Simulation summary

Crystal, Space group, System, Functional, Result
beta-molybdenum digermanide, -, "biaxially strained by +1% in the (001) plane, cell otherwise fixed", r2SCAN, density of states N(E) averaged over approximately EF ± 0.2 eV 0.150 states/eV per atom; strain energy 3.871 meV atom⁻¹; average of the two in-plane principal stresses (tension taken as positive) 4.191 GPa
intermetallic Y2PtZn, P4/mmm, biaxially strained by +0.5% in the (001) plane, PBEsol, density of states N(E) averaged over approximately EF ± 0.2 eV 0.605 states/eV per atom; average band velocity magnitude at EF 4.671 10⁵ m/s; strain energy 0.444 meV atom⁻¹; average of the two in-plane principal stresses (tension taken as positive) 0.773 GPa
intermetallic NbAl2, I4/mmm, -, PBEsol, density of states N(E) averaged over approximately EF ± 0.2 eV 0.727 states/eV per atom; average band velocity magnitude at EF 4.444 10⁵ m/s
TaWSSe3, P3m1, "+1.5% biaxial strain in the (0001) plane, other dimensions held", PBE+D3(BJ), density of states N(E) averaged over approximately EF ± 0.2 eV 0.446 states/eV per atom; strain energy 6.462 meV atom⁻¹; average of the two in-plane principal stresses (tension taken as positive) 3.409 GPa